Computed values

When Ga3In5Te2Se4S2 [Pm] is calculated with SG4 (remark: doubtful: it includes the strain energy of another functional's geometry), the energy of mixing from Ga4TeSe2S and In4TeSe2S in the P2/m structure is 10.51 meV/atom. When In3GaTeSe2S [P2/m] is calculated with SG4 (remark: doubtful: it includes the strain energy of another functional's geometry), the energy of mixing from Ga4TeSe2S and In4TeSe2S in the P2/m structure is 24.39 meV/atom.